First-principles data

SiH3 adsorbed on the PF3-precovered Si-terminated NiSi2(111) surface (1.7 PF3/nm²) (1.15 nm² surface supercell) was studied in RPBE//rev-vdW-DF2 (remark: the same calculation in rev-vdW-DF2 missed its lab check on clean surfaces; an adsorbed state may be short-lived), where its E_f (vs. SiH4(g), H2(g)) equals -0.38 eV and its weakening of adsorption relative to the clean surface (positive if weaker) equals -0.09 eV.
AlH3Cl on θ-CuAl2(101), Al/Cu termination was studied in r2SCAN+rVV10//rev-vdW-DF2 (remark: the same calculation in rev-vdW-DF2 missed its lab check; some starts fell apart, so it may be short-lived), where its formation energy w.r.t. Al(s) + HCl(g) + H2(g) equals -1.78 eV.
O-site vacancy in 14:1 In:Si amorphous oxide (cation atomic ratio) (mean over sites, E_F = E_CBM, vs. ½O2) was studied in r²SCAN (remark: a learned potential made the glass; not checked against measurements; some of its traps are shallow in r2SCAN, and may ionise in a larger cell), where its E^f (q = 0) equals 3.57 eV.
interstitial H near the Al2O3/In0.5Ga0.5As(110) interface (0.3 Å into the amorphous Al2O3 from interface 2, the lower (110) face of In0.5Ga0.5As against Al2O3, bonded to 1 As at charge +1, bonded to 1 As at charge -1, Fermi level at the VBM of In0.5Ga0.5As, against H2 molecules) was studied in HISS (remark: one site in one model; not checked against measurements), where its defect formation energy E_f for q = +1 equals -0.68 eV and its defect formation energy E_f for q = 0 equals 0.18 eV.
Within optB88-vdW//rev-vdW-DF2, TiCl adsorbed on the Al(CH3)-precovered Al-terminated Al3Ti(110) surface (5.7 Al(CH3)/nm²) (1.4 nm² surface supercell) (remark: the same calculation in rev-vdW-DF2 missed its lab check on clean surfaces; the layer has a lower arrangement that the search missed; the search may have missed a lower arrangement of the layer) is found to have a formation energy w.r.t. Ti(s) + HCl(g) + H2(g) of -2.12 eV and a weakening of adsorption relative to the clean surface (positive if weaker) of -0.50 eV.
Within HSE, interstitial H near the interface of amorphous ZrO2 on amorphous Al2O3 (1.4 Å into the amorphous Al2O3 from interface 2, bonded to 1 O at charge +1, bonded to 1 Zr at charge -1, Fermi level at the VBM of amorphous ZrO2, against H2 molecules) (remark: one site in one model; the H stays a proton, with its electrons on the stack's own atoms; not checked against measurements) is found to have a defect formation energy E_f for q = 0 of 1.31 eV.
Within rev-vdW-DF2, I-precovered Ir(111) (4.8 I per nm²) with adsorbed C2H5 (1.03 nm² surface supercell) (remark: this method missed its lab check on clean surfaces) is found to have an E_f (vs. CH4(g), H2(g)) of 1.24 eV and a weakening of adsorption relative to the clean surface (positive if weaker) of 0.46 eV.
interstitial H in amorphous In-Mg-Zn oxide (In:Mg:Zn = 3:1:2) (mean over 3 sites with 1 In + 1 Zn around the site, Fermi level at the conduction band minimum, against ½H2) was studied in HSE (remark: a learned potential made the glass; not checked against measurements), where its DFE in charge state -1 (hydride only in charge state -1) equals 0.97 eV.
Within RPBE//rev-vdW-DF2, CH2CH2I* on CO-precovered Rh(111), 9.9 CO nm⁻² (1.01 nm² surface supercell) (remark: the same calculation in rev-vdW-DF2 missed its lab check on clean surfaces) is found to have a formation energy relative to CH4(g), HI(g) and H2(g) of 3.92 eV.
Within r²SCAN, Ti on In's site near the interface of amorphous HfO2 on amorphous In3GaZn2O8 (0.9 Å into the amorphous In3GaZn2O8 from interface 2, at a site bonded to 6 O, Fermi level at the VBM of amorphous In3GaZn2O8, against hcp Ti and tetragonal In) (remark: one site in one model; not checked against measurements) is found to have a defect formation energy E_f for q = +1 of -5.41 eV.
Within HSE, near-interfacial O_i defect in an a-Al2O3/a-InGaZn4O7 stack (1.4 Å into the amorphous Al2O3 from interface 2, bonded to 2 Al + 1 In at charge +1, bonded to 2 Al + 1 In at charge -2, Fermi level at the VBM of amorphous InGaZn4O7, against O2 molecules) (remark: one site in one model; the defect moves or rebonds away from this site; not checked against measurements) is found to have a defect formation energy E_f for q = -2 of 4.21 eV.
Within RPBE on r2SCAN geometries, a neutral Si vacancy in TiSi2 (Cmcm) (rich limits set by the pure elements or spontaneous vacancies, ignoring other compounds) (remark: not checked against measurements) is found to have a defect formation energy (Ti-rich) of 0.00 eV and a defect formation energy (Si-rich) of 0.69 eV.
Within HSE, a near-interfacial germanium vacancy in a SiO2/Si0.5Ge0.5 heterostructure ((001) orientation, Si0.5Ge0.5 strained to match Si) (6.2 Å into the Si0.5Ge0.5 from interface 2, site bonded to 2 Ge + 2 Si, E_F at the Si0.5Ge0.5 VBM, vs. Ge) (remark: one site in one model; not checked against measurements) is found to have a defect formation energy E_f for q = 0 of 3.31 eV.
N on O's site near the interface of SiO2 on Si(001) (5.5 Å into the amorphous SiO2 from interface 2, at a site bonded to 2 Si, Fermi level at the VBM of Si, against N2 molecules and O2 molecules) was studied in r²SCAN (remark: one site in one model; not checked against measurements), where its defect formation energy E_f for q = 0 equals 5.25 eV and its defect formation energy E_f for q = -1 equals 5.09 eV.
F on O's site in amorphous InGaZnO4 of low density (5.53 g/cm³) (at an O site originally bonded to Ga at 1.90 Å, Zn at 2.02 Å, In at 2.11 Å, Zn at 2.12 Å, Fermi level at the conduction band minimum, against ½F2 and ½O2) was studied in HSE (remark: a learned potential made the glass; not checked against measurements; one site in one model; it settled at another place or with other bonds), where its E^f (q = +1) equals -1.06 eV.
Al(CH3)2 on iPr-dad-precovered Al/Ni-terminated NiAl(110) (1.2 iPr-dad/nm²) (1.64 nm² cell, iPr-dad: 1,4-diisopropyl-1,4-diazabutadiene) was studied in r2SCAN+rVV10//rev-vdW-DF2 (remark: the same calculation in rev-vdW-DF2 missed its lab check on clean surfaces), where its formation energy w.r.t. Al(s) + CH4(g) + H2(g) equals 0.04 eV.
Within r2SCAN+rVV10//rev-vdW-DF2, MoBr on Si-precovered (17.7 nm⁻²), Si-terminated Mo3Si(110) (1.35 nm² surface supercell) (remark: the same calculation in rev-vdW-DF2 missed its lab check on clean surfaces; the surface itself rearranges; an adsorbed state may be short-lived; the search may have missed a lower arrangement of the layer) is found to have a formation energy w.r.t. Mo(s) + HBr(g) + H2(g) of -1.41 eV and a weakening of adsorption relative to the clean surface (positive if weaker) of -0.46 eV.
Al(N(CH3)3) adsorbed on Al/Cu-terminated η2-CuAl(001) (axes b < c < a) was studied in r2SCAN+rVV10//rev-vdW-DF2 (remark: the same calculation in rev-vdW-DF2 missed its lab check), where its formation energy relative to Al(s), CH4(g), NH3(g) and H2(g) equals 2.08 eV.
OOH* on CH2CHCH2-precovered Ru(0001), 2.9 CH2CHCH2 nm⁻² (1.02 nm² surface supercell) was studied in r2SCAN+rVV10//rev-vdW-DF2 (remark: the same calculation in rev-vdW-DF2 missed its lab check on clean surfaces; an adsorbed state may be short-lived), where its E_f (vs. H2O(g), H2(g)) equals 3.03 eV.
Within r²SCAN, interstitial O near the SiO2/GaN(1-100) interface (5.4 Å into the GaN from interface 1, bonded to 4 Ga at charge +2, bonded to 1 Ga + 1 N at charge 0, Fermi level at the VBM of GaN, against O2 molecules) (remark: one site in one model; not checked against measurements) is found to have a defect formation energy E_f for q = 0 of 1.43 eV.
gallium on the aluminum site near the Al2O3/GaN(0001) interface (2.2 Å into the amorphous Al2O3 from interface 1, the Ga face, (0001), of GaN against Al2O3, at a site bonded to 5 O, Fermi level at the VBM of GaN, against α-Ga and fcc Al) was studied in HISS (remark: one site in one model; includes a wider rearrangement of the stack; a hybrid's energy for a metal is a doubtful reference; not checked against measurements), where its defect formation energy E_f for q = 0 equals 2.73 eV.
Within RPBE//rev-vdW-DF2, CH2CH on Al-terminated D0₂₃-ZrAl3(110) (remark: the same calculation in rev-vdW-DF2 missed its lab check) is found to have an E_f (vs. CH4(g), H2(g)) of 2.40 eV.
N_O near the a-HfO2/a-InGa3Zn2O8 interface (1.5 Å into the amorphous InGa3Zn2O8 from interface 1, at a site bonded to 2 Ga + 1 Hf, Fermi level at the VBM of amorphous InGa3Zn2O8, against N2 molecules and O2 molecules) was studied in r²SCAN (remark: one site in one model; includes a wider rearrangement of the stack; not converged with the cell's size; an unsure charge correction; not checked against measurements), where its defect formation energy E_f for q = +2 equals 1.07 eV.
Within rev-vdW-DF2, AlH(CH3) adsorbed on Al-terminated RuAl(100) precovered with 1.9 dmbd per nm² (1.61 nm² cell, dmbd: 2,3-dimethylbutadiene) (remark: this method missed its lab check on clean surfaces; the program warned about an electronic state) is found to have an E_form (ref. Al(s), CH4(g)) of -0.09 eV.
Within r²SCAN, N_O near the a-Al2O3/a-In3GaZn2O8 interface (0.1 Å into the amorphous In3GaZn2O8 from interface 1, at a site bonded to 1 Al + 1 Ga + 1 In, Fermi level at the VBM of amorphous In3GaZn2O8, against N2 molecules and O2 molecules) (remark: one site in one model; not checked against measurements) is found to have a defect formation energy E_f for q = 0 of 4.77 eV and a defect formation energy E_f for q = -1 of 5.58 eV.
near-interfacial Cu_i defect in an a-SiO2/a-InGaZnO4 stack (0.2 Å into the amorphous InGaZnO4 from interface 2, bonded to 4 O at charge +3, bonded to 2 O at charge +1, Fermi level at the VBM of amorphous InGaZnO4, against fcc Cu) was studied in r²SCAN (remark: one site in one model; not converged with the cell's size; not checked against measurements), where its defect formation energy E_f for q = +2 equals -2.10 eV.
Within HISS, near-interfacial H_i defect in an a-La2O3/a-SiO2 stack (interface 2, 1.6 Å into a-La2O3, bonds to 1 La + 1 O (q = +1) and to 3 La (q = -1), Fermi energy at the top of the a-La2O3 valence band, relative to H2 molecules) (remark: one site in one model; the H stays a proton, with its electrons on the stack's own atoms; not checked against measurements) is found to have a defect formation energy E_f for q = 0 of 0.75 eV.
a silicon vacancy near the interface of HfO2/SiO2 on the (001) surface of Si (1.7 Å inside the Si at interface 1, the upper (001) face against SiO2, a site bonded to 4 Si, Fermi level at Si VBM, with Si as reservoir) was studied in HSE (remark: one site in one model; includes a wider rearrangement of the stack; not checked against measurements), where its defect formation energy E_f for q = 0 equals 3.53 eV and its defect formation energy E_f for q = -1 equals 4.18 eV.
Within r²SCAN, an As vacancy in the interfacial region of pseudomorphic In0.5Ga0.5P on GaAs(001) (7.7 Å into the GaAs from interface 1, at a site bonded to 4 Ga, Fermi level at the VBM of GaAs, against grey As) (remark: one site in one model; the defect moves or rebonds away from this site; not converged with the cell's size; not checked against measurements) is found to have a defect formation energy E_f for q = -2 of 4.91 eV and a defect formation energy E_f for q = -3 of 5.42 eV.
Within r²SCAN, O_i in the interfacial region of GeO2 on Ge(001) (7.6 Å into the Ge from interface 1, bonded to 2 Ge at charge 0, Fermi level at the VBM of Ge, against O2 molecules) (remark: one site in one model; not converged with the cell's size; not checked against measurements) is found to have a defect formation energy E_f for q = 0 of -1.58 eV.
Within r²SCAN, an N vacancy in the near-interface region of SiO2 on polar-face Al0.25Ga0.75N (5.8 Å into the Al0.25Ga0.75N from interface 2, the N face, (000-1), of Al0.25Ga0.75N against SiO2, at a site bonded to 2 Al + 2 Ga, Fermi level at the VBM of Al0.25Ga0.75N, against N2 molecules) (remark: one site in one model; includes a wider rearrangement of the stack; not checked against measurements) is found to have a defect formation energy E_f for q = +2 of 2.18 eV, a defect formation energy E_f for q = +1 of 2.40 eV, a defect formation energy E_f for q = 0 of 5.09 eV and a defect formation energy E_f for q = -1 of 8.06 eV.
Within HSE, Zr on Si's site near the interface of Hf0.5Zr0.5O2/SiO2 on Si(001) (2.5 Å into the amorphous SiO2 from interface 4, the lower (001) face of Si against SiO2, at a site bonded to 4 O, Fermi level at the VBM of Si, against hcp Zr and Si) (remark: one site in one model; a hybrid's energy for a metal is a doubtful reference; not checked against measurements) is found to have a defect formation energy E_f for q = 0 of -1.25 eV.